- O vacancy near the interface between monoclinic ZrO₂(001) and amorphous SiO₂, ZrO₂ on top, m-ZrO₂, 0.8 Å from interface 2, 2×Zr coordination: TASK (remark: one site in one model; one charge is only metastable; the same calculation in HSE06 missed its lab check) thermodynamic transition level ε(-1/-2) referenced to the valence band maximum of monoclinic ZrO₂ 5.20 eV